Computed values

Ga4In2P3Sb3 [P3m1, trigonal] by DFT (PBEsol) -> volume 26 Å^3/atom